Calculated properties

r²SCAN+rVV10, against HSE06's band edges gives the chlorine interstitial in Cs2In2Sb3 [P21/c, no. 14] a depth of the donor charge transition level from the CBM of 1.24 eV, a defect acceptor level above the valence band edge of 0.23 eV and a depth of the deepest CTL from the closest band edge of 0.23 eV. r²SCAN+rVV10, against HSE06's band edges gives the hydrogen interstitial in SrErAuTe3 [Cmcm, no. 63] (remark: 4f levels left out) a depth of the donor charge transition level from the CBM of 0.77 eV, a defect acceptor level above the valence band edge of 0.46 eV and a depth of the deepest CTL from the closest band edge of 0.46 eV.